First-principles data

## Zr5N2 (C2/c, #15)
r²SCAN results
density: 6.62 g/cm³
energy above competing phases: 17 meV/atom
cohesive energy: 6.60 eV/atom
states at Fermi level: 0.58 per eV per atom

## Gd3ScO6 (Cmc21)
HSE results
calculated least direct gap: 5.23 eV
calculated band gap with spin-orbit coupling: 5.21 eV

## ErScNi (010) (Pmc21, #26), spin-unpolarized
r²SCAN results
work function: 2.81 eV

## Mg4Sc5In3S16 (P2, #3)
HSE results
calculated band gap: 2.94 eV

## Nb2Pt3S8 (Pbam, #55)
r2SCAN+rVV10 results
energy of formation: -0.87 eV per atom

## YMoB4 (Pbam, #55)
r2SCAN+rVV10 results
bulk modulus: 224 GPa

## LaRh2As (131) (Cmcm, #63)
r²SCAN results
adsorption energy of whole CH4 in r2SCAN: -0.24 eV

## CsTi18Ga6C9O6 (P-31m, #162)
r²SCAN results
mean surface energy of the equilibrium shape: 0.60 J/m²
share of the equilibrium shape on its main form of face: 71 %
flatness of the equilibrium shape: 4.69
elongation of the equilibrium shape: 1
sphericity of the equilibrium shape: 0.62
formation energy of a 5 nm particle: -1.311 eV per atom

## Ge3Nb3O14 (P-1, #2)
r²SCAN results
net moment: 0.00 μB per atom

## L10 FePd (P4/mmm)
r²SCAN results
density: 9.84 g/cm³
energy above competing phases: 8 meV/atom
cohesive energy: 4.50 eV/atom
states at Fermi level: 0.61 per eV per atom

## RbTa2S4 (Pmmn, #59)
r²SCAN results
energy of formation: -1.42 eV per atom

## La8Ta6SiTeO32 (010) (P1, #1)
r²SCAN results
surface energy: 0.99 J/m²